DFT results

AgZn₂MnSe₄ (I4̄2m) by DFT (r2SCAN) -> rms displacement along one axis at 0 K (Ag) 0.052 Å, rms displacement along one axis at 0 K (Zn) 0.051 Å, rms displacement along one axis at 0 K (Mn) 0.051 Å, rms displacement along one axis at 0 K (Se) 0.046 Å
Fe₅B₂ (Cmmm) by r²SCAN + SOC -> orbital moments (spins along a, B) -0.003 μB, orbital moments (spins along c, B) -0.002 μB
TaN(101̄0) (P6̄2m) on a hexagonal BeO(101̄0) substrate by r²SCAN+rVV10 -> shortest distance across 2.20 Å, interface dipole 0.80 eV
R-3m SrSn2As2(0001) on P42/mbc PdSe(110) by r²SCAN+rVV10 with HSE06 band edges (remark: this method failed a lab check: a barrier's change between two metals on one substrate) -> electron barrier 0.10 eV, hole barrier 0.79 eV
MgNi₃B₂ (P6₄22) by r²SCAN + SOC (remark: The undoped crystal's own electrons and holes change the coefficient by 10 μV/K or more up to 10²¹ per cm³ at 300 K, up to 10²¹ at 600 K and up to 10²¹ at 900 K, and the second set's often at heavier doping and lower temperature too. Those values hang on the overlap, and on giving electrons and holes the same relaxation time. r2SCAN can close a real gap) -> undoped Seebeck coefficient with scattering by density of states (900 K) 8 μV/K
PtN2S2 (C2/m) by r²SCAN + SOC -> undoped conductivity over relaxation time (best conducting, 900 K) 0.00044 ×10¹⁸ per Ω m s, undoped conductivity over relaxation time (second, 900 K) 0.00041 ×10¹⁸ per Ω m s, undoped conductivity over relaxation time (third, 900 K) 9.9e-06 ×10¹⁸ per Ω m s
TaAgAu₂ (P4/mmm), 197Au Mössbauer parameters by DFT (r2SCAN) -> quadrupole splitting (Au) -0.53 mm/s, field gradient Vzz (Au) -5.04 ×10²¹ V/m², field gradient's asymmetry (Au) 0.00
VCuAu₂ (P4/mmm) by r²SCAN + SOC -> orbital moments (spins along c, V) 0.005 μB, orbital moments (spins along a, V) 0.014 μB